Calculated properties

Q: What does MGGAC give for a neutral Ti-on-Nb antisite defect in TiNbC in No. 166 (24-atom cell)?
A: The density of states within about 0.4 eV of the Fermi energy is 0.626 states/eV per atom.

Task: estimate the TM result for Zr₂VFe₃ in No. 166 (remark: doubtful).
Answer: density of states within about 0.4 eV of the Fermi energy 0.910 states/eV per atom, spin polarisation of the electronic states near the Fermi level -16.90 % and maximum atom-resolved spin moment 1.003 μ_B

Q: What does HSE06 give for Mg₂LaInSi in No. 107?
A: The density of states within about 0.4 eV of the Fermi energy is 0.385 states/eV per atom.

Q: What does r2SCAN give for a neutral Pt-on-As antisite in CaPtAs in P-6m2 (24-atom cell)?
A: The density of states within about 0.4 eV of the Fermi energy is 0.467 states/eV per atom.

Q: What does optB88-vdW give for a neutral Cu vacancy (next to 4 Al, 7 Cu and 3 Ru) in Ru2Cu7Al3 in P3m1 (36-atom cell)?
A: The density of states within about 0.4 eV of the Fermi energy is 0.491 states/eV per atom.

Task: estimate the HSE06 result for Sn at the Ti position in TiS in No. 194 (1 in 18).
Answer: density of states within about 0.4 eV of the Fermi energy 0.427 states/eV per atom

Q: What does HSE12s give for Pd₄Au₂Ag in No. 1?
A: The density of states within about 0.4 eV of the Fermi energy is 0.615 states/eV per atom.

Q: What does AM05 give for Fe₃Al₂Si in No. 164?
A: The density of states within about 0.4 eV of the Fermi energy is 0.926 states/eV per atom, the spin polarisation of the electronic states near the Fermi level is -28.22 % and the maximum atom-resolved spin moment is 0.357 μ_B.

Task: estimate the mBEEF result for TiAlPt₁₀P₂ in No. 139.
Answer: density of states within about 0.4 eV of the Fermi energy 0.391 states/eV per atom and E_mix (ref. TiPt₅P and AlPt₅P, both P4/mmm) 1.276 meV per atom

Q: What does HSE03 give for Cr at the Ni position in B2 NiAl in No. 221 (25% Cr) (remark: doubtful: the average over energy may be far from the value at the Fermi level itself, and can even change the other way)?
A: The density of states within about 0.4 eV of the Fermi energy is 0.245 states/eV per atom.

Task: estimate the optB88-vdW result for CsUCuS₃ in No. 63.
Answer: density of states within about 0.4 eV of the Fermi energy 0.774 states/eV per atom, spin polarisation of the electronic states near the Fermi level 97.24 % and maximum atom-resolved spin moment 1.986 μ_B

Task: estimate the PBEsol result for a neutral B interstitial in Zr₂PdGe₂ in No. 127 (30-atom cell).
Answer: density of states within about 0.4 eV of the Fermi energy 0.410 states/eV per atom

Task: estimate the HSE06 result for a neutral O interstitial in La₂YPt₂ in No. 127 (30-atom cell).
Answer: density of states within about 0.4 eV of the Fermi energy 0.719 states/eV per atom

Task: estimate the HSE06 result for Zn at the Sn position in Rh₃Sn in No. 221 (25% Zn).
Answer: density of states within about 0.4 eV of the Fermi energy 0.603 states/eV per atom

Q: What does HSE06 give for Zr4CuC2N in R-3m?
A: The density of states within about 0.4 eV of the Fermi energy is 0.390 states/eV per atom.

Task: estimate the vdW-DF2 result for Zn2SnPbAs2Sb2 in C2.
Answer: density of states within about 0.4 eV of the Fermi energy 0.249 states/eV per atom and E_mix (ref. ZnSnAsSb and ZnPbAsSb, both I212121) 0.688 meV per atom

Task: estimate the HSE06 result for Ni at the Au position in PtAu₂Zn in No. 123 (1 in 16).
Answer: density of states within about 0.4 eV of the Fermi energy 0.160 states/eV per atom

Q: What does r2SCAN+D3(BJ) give for a neutral Sn-on-Pd antisite in PdSn2 in Fm-3m (24-atom cell) (remark: doubtful)?
A: The density of states within about 0.4 eV of the Fermi energy is 0.448 states/eV per atom.

Q: What does r2SCAN give for Ga at the Si position in CaLa₂Si₂ in No. 127 (1 in 12)?
A: The density of states within about 0.4 eV of the Fermi energy is 0.516 states/eV per atom.

Task: estimate the HSE06 result for the neutral Nb vacancy in ordered Hf₀.₅Ti₀.₅NbO₄ in No. 5 (36-atom cell).
Answer: density of states within about 0.4 eV of the Fermi energy 0.086 states/eV per atom and maximum atom-resolved spin moment 0.176 μ_B

Task: estimate the PBEsol result for Cu₃Zn in No. 221.
Answer: density of states within about 0.4 eV of the Fermi energy 0.286 states/eV per atom

Q: What does HSE06 give for neutral interstitial O in LaAg₂O₄ in No. 88 (28-atom cell)?
A: The density of states within about 0.4 eV of the Fermi energy is 0.247 states/eV per atom.

Task: estimate the r2SCAN+SOC result for S at the Te position (site 1 of 2) in Y₈BTe₄Se₃ in No. 166 (1 in 8).
Answer: density of states within about 0.4 eV of the Fermi energy 0.344 states/eV per atom

Task: estimate the optB88-vdW result for Y₂Pd₆PS₇ in No. 23 (middle pair).
Answer: density of states within about 0.4 eV of the Fermi energy 0.248 states/eV per atom

Task: estimate the HSE06 result for N at the C position in ScZrSnC in No. 187 (1 in 8).
Answer: density of states within about 0.4 eV of the Fermi energy 0.277 states/eV per atom

Task: estimate the vdW-DF-cx result for a neutral Pt-on-Ni antisite defect (next to 4 Ni and 8 Pt) in MoPt₄Ni₃ in No. 12 (32-atom cell).
Answer: density of states within about 0.4 eV of the Fermi energy 1.336 states/eV per atom, spin polarisation of the electronic states near the Fermi level -8.69 %, cell spin magnetic moment 2.267 μ_B and maximum atom-resolved spin moment 0.315 μ_B

Q: What does v2-sregTM give for Ag at the Au position (site 3 of 3) in Ca₂Au₄Zn₃Ga in No. 21 (1 in 12) (remark: doubtful: the cells may differ in a second way, such as a distortion that only some of them made, so their differences needn't come from the stated change)?
A: The density of states within about 0.4 eV of the Fermi energy is 0.417 states/eV per atom.

Q: What does HSE12 give for NbSi in No. 198?
A: The density of states within about 0.4 eV of the Fermi energy is 0.282 states/eV per atom.

Q: What does r2SCAN+rVV10 give for a neutral Fe-on-B antisite defect (site 1 of 3) in HfFeB₄ in No. 65 (24-atom cell)?
A: The density of states within about 0.4 eV of the Fermi energy is 0.390 states/eV per atom.

Q: What does PBEsol give for MnCo₅Al₄ in No. 123?
A: The density of states within about 0.4 eV of the Fermi energy is 0.556 states/eV per atom, the spin polarisation of the electronic states near the Fermi level is 40.34 % and the maximum atom-resolved spin moment is 2.638 μ_B.

Task: estimate the PBEsol result for Ga substituting for Ir in Nb3Ir in Pm-3n (6.25% Ga).
Answer: density of states within about 0.4 eV of the Fermi energy 0.750 states/eV per atom

Q: What does optB88-vdW give for Zn at the Al position in Pt₄Pd₃Al in No. 12 (1 in 4)?
A: The density of states within about 0.4 eV of the Fermi energy is 0.988 states/eV per atom.